Task: estimate the r2SCAN+rVV10 result for N2O on an a-HfO2 surface with an OH density of 6.7 nm⁻² (undissociated, 0.84 molecules/nm²) (remark: one small patch, and a learned potential made the glass).
Answer: deformation energy of the surface 0.04 eV, deformation energy of the adsorbate 0.00 eV, interaction energy of the deformed adsorbate and surface -0.52 eV, nonlocal dispersion term of the adsorption energy -0.23 eV, zero-point energy change on adsorption 0.03 eV and highest harmonic wavenumber of the adsorbate 2358 cm-1

Task: estimate the PBEsol on r2SCAN geometries result for Sr dissolved interstitially in low-k organosilicate glass (SiCOH) with two CH3 groups for every three Si (q = +1, EF = Eg/2 above the VBM, average of the lowest-energy sites of all cells) (remark: not checked against measurements; the glass is a bond-switching model).
Answer: solution energy (against bulk Sr) -0.26 eV and solution energy (against a free Sr atom) -2.07 eV

Task: estimate the rev-vdW-DF2 result for the reaction CH3N* → CH2N* + H* on Si-terminated MnP-type RhSi(011) (axes b < a < c) (remark: not checked against measurements).
Answer: reaction energy (each species adsorbed separately) -0.09 eV

Q: What does ωB97M-V//ωB97X-D3(BJ) give for the unimolecular decomposition of SnF2(g) to SnF(g) and F(g) (remark: not checked against measurements)?
A: The bond dissociation energy at 0 K is 5.21 eV.

Task: estimate the RPBE-D3//r2SCAN+rVV10 result for SiHMe3 adsorbed on bare Si(100), with buckled dimers (p(2×2)) (undissociated, 0.85 molecules/nm²) (remark: the same calculation in r2SCAN+rVV10 missed its lab check).
Answer: adsorption energy (negative if bound) -0.73 eV

Task: estimate the RPBE ΔSCF on r2SCAN+rVV10 geometries result for a surface Ni atom (bonded to 6 Al and 3 Ni, and to C and Ni of the adsorbate; 0.1 Å above the adsorbate-free surface's top heavy atom; one of 2 alike) beside reacted Ni(CO)4 (split into C3NiO3 (on Al and Ni) and CO (on Ni)) on clean NiAl(110) (1.08 nm⁻² coverage) (remark: its lab check passed, but had no case like this; other products may be lower).
Answer: core-level Ni 2p3/2 binding energy (from the Fermi level, calibrated to one measured line) 853.41 eV and core-level Ni 2p3/2 binding-energy shift (relative to the substrate's own line) 0.54 eV

Q: What does DFT (PBEsol) give for the band of the Hf-O stretch of OH bonded to Hf (mixed with the motion of the slab's own bonds; the highest in wavenumber of 3 such; one mode per cell) at the reacting site before the step Hf-O-H* + ZrCl4 → Hf-O-ZrCl3* + HCl (earlier: HfCl4 binds at O-H and loses Cl as HCl, then H2O replaces the grafted group's Cl with OH, releasing HCl (three times)) on α-cristobalite SiO2(101) with a single-silanol density of 4.9 nm⁻² (1.6 nm² supercell) (remark: such values missed their lab check in r2SCAN+rVV10; less sure, as it couples to atoms that were held)?
A: The harmonic wavenumber is 699 cm-1.

Task: estimate the HSE06 ΔSCF on r2SCAN+rVV10 geometries result for an N atom (bonded to 2 C and Zr, and to Ga of the surface; N-C 1.47 to 1.48 Å, N-Zr 2.26 Å, N-surface Ga 2.07 Å) of intact adsorbed ZrCp(NMe2)3 on amorphous InGaZnO4 with 6.9 OH per nm² (coverage 0.86 per nm²) (remark: its lab check passed, but had no case like this; one small patch, and a learned potential made the glass; the surface is metastable, as it has a lower form; at best metastable, as a reacted form is lower).
Answer: core-level N 1s binding energy (from the vacuum level of the adsorbate-free surface, calibrated to one measured line) 403.92 eV

Q: What does RPBE//rev-vdW-DF2 give for Sc1 Zn2 in P63/mmc (remark: not checked against measurements)?
A: The harmonic enthalpy of formation at 298 K is -0.329 eV/atom.

Task: estimate the ωB97M-V/SMD//B3LYP-D4 result for H2PO4⁻-assisted hydrolysis of the Si–N bond in Si(NH2)2(OH)-NHSiH3 (a silicon nitride cluster model) in aqueous solution (1 M etchant, 3 more waters treated explicitly, associative channel) (remark: this method missed its lab check).
Answer: electronic energy of the third intermediate relative to the separated reactants (adduct) -90.1 kJ/mol, electronic energy of the fourth transition state relative to the separated reactants (H transfer) -90.4 kJ/mol, electronic energy of the fourth intermediate relative to the separated reactants (adduct) -117.3 kJ/mol, electronic energy of the fifth transition state relative to the separated reactants (Si-O breaks) -68.8 kJ/mol, electronic energy of the fifth intermediate relative to the separated reactants (adduct) -107.8 kJ/mol and electronic energy of the sixth transition state relative to the separated reactants (H transfer) -69.2 kJ/mol

Q: What does r2SCAN+rVV10//rev-vdW-DF2 give for the reaction Ti(NH)Br3* → TiBr3* + NH* on N/Ti-terminated TiN(100) (remark: the same calculation in rev-vdW-DF2 missed its lab check)?
A: The activation barrier from the adsorbed reactant is 2.76 eV.

Task: estimate the hybrid DFT (HSE06) result for Zn interstitial migration in A-type La2O3 (path: the lowest for long-range travel within one plane, charge 0) (remark: not checked against measurements).
Answer: migration barrier 0.82 eV, migration volume (positive if pressure raises the barrier) 22.7 Å³, slope of the migration barrier with tensile biaxial strain in the (001) plane 127 meV/%, slope of the migration barrier with tensile strain under uniaxial stress along [100] (minimum over orientations) -21 meV/% and slope of the migration barrier with tensile strain under uniaxial stress along [100] (maximum over orientations) 106 meV/%

Task: estimate the transition-state theory with Eckart tunneling on ωB97M-V//ωB97X-D3(BJ) result for the gas-phase reaction Al(CH3CH(CH3)O)(CH3)2 + Si(NH2)(OSiH3)3 → Al(CH3)2(NH2) + Si(OSiH3)3(OCH(CH3)2) (second reactant: a molecular model of an amino group on oxide; surface modeled: silicon oxynitride) (remark: not checked against measurements; overstated, as the saddle lies below the reactants).
Answer: log10 of the reaction probability per collision (100 °C, high-pressure limit) -0.6, log10 of the reaction probability per collision (200 °C, high-pressure limit) -0.8, log10 of the reaction probability per collision (300 °C, high-pressure limit) -1.5 and log10 of the reaction probability per collision (400 °C, high-pressure limit) -2.6

Task: estimate the LAK + defect scattering theory result for off-center substitutional Cl at the Li site in Al3 Li1 in Pm-3m (remark: not checked against measurements).
Answer: residual resistivity in the dilute limit 9.32 μΩ cm per at.%

Task: estimate the transition-state theory on optB88-vdW//r2SCAN+rVV10 (no better than guessing on published processes) result for the initial uptake of tricarbonyl(2,3-dimethylbutadiene)ruthenium after the inhibitor bis(dimethylamino)dimethylsilane (100 Pa; a full layer wherever it stays) on bare Ru(0001) vs. a-SiO2 (4.1 OH/nm²) (gas-phase precursor at a pressure of 10 Pa) (remark: r2SCAN+rVV10 missed its lab check on sticking probabilities; first steps on ideal surfaces, not a film's selectivity; one patch of a glass that a learned potential made; the slab has a lower form; this approach missed its lab check on selectivity; uptake on Ru(0001) may be too high; uptake on SiO2 may be too high).
Answer: log10 of the uptake rate on Ru(0001) over that on SiO2 (150 °C) 3.9, log10 of the uptake rate on Ru(0001) over that on SiO2 (250 °C) 3.3 and log10 of the uptake rate on Ru(0001) over that on SiO2 (350 °C) 2.9

Task: estimate the DFT (LDA) result for Al,Ti-codoped polar orthorhombic (Pca2_1) Hf0.5Zr0.5O2 with Al on 12.5% and Ti on 6.25% of the cation sites and compensating vacancies on 3.12% of the O sites (unstressed, one Hf13Zr13Al4Ti2O62 special quasi-random structure, single-domain, long axis labelled 1, positive 3 along the polarization relative to the fluorite parent phase) (remark: not checked against measurements; a more distorted form of the stress-free polar phase is lower).
Answer: piezoelectric constant d33,f of a clamped film (along c) -6.24 pm/V